{"compound": "SnPb6SSe6", "space_group": "R3m, rhombohedral", "method": "MACE-MPA-0 (machine-learned potential)", "ΔE_f [eV/atom]": -0.6}
{"compound": "AlIn3N2Sb2", "space_group": "Cm, monoclinic", "method": "optB88-vdW", "remark": "doubtful: it includes the strain energy of another functional's geometry", "ΔE_f [eV/atom]": -0.1}